DFT results

Mg2NaGeN2 (P2_1/m) by r2SCAN+rVV10 -> majority-minus-minority spin polarisation of the current 0.0 %, electron velocity at the Fermi level 8.06 10⁵ m/s, minimum plasma frequency over all directions 0.35 eV, product of bulk resistivity and electron mean free path 47.0 10⁻¹⁶ Ω m², ρλ figure of merit along the optimum axis 16.2 10⁻¹⁶ Ω m², ħω_p (largest principal component) 5.10 eV
Y6C3I7 (Cm) by r2SCAN+rVV10 -> majority-minus-minority spin polarisation of the current 0.0 %, square root of the Fermi-surface average of v_F² 2.75 10⁵ m/s, minimum plasma frequency over all directions 0.23 eV, product of bulk resistivity and electron mean free path 103.5 10⁻¹⁶ Ω m², ρλ figure of merit along the optimum axis 37.8 10⁻¹⁶ Ω m², maximum plasma frequency 2.06 eV
Zr3Sc2Si3 (P6_3/mcm) by r²SCAN -> majority-minus-minority spin polarisation of the current 0.0 %, minimum plasma frequency over all directions 1.94 eV, ħω_p (largest principal component) 2.39 eV, product of bulk resistivity and electron mean free path 33.2 10⁻¹⁶ Ω m², ρλ figure of merit along the optimum axis 29.4 10⁻¹⁶ Ω m², (ρλ)_max (worst axis) 35.6 10⁻¹⁶ Ω m²
Ga2Rh3La (P6/mmm) by PBE -> majority-minus-minority spin polarisation of the current 0.0 %, largest minus smallest principal plasma frequency 4.13 eV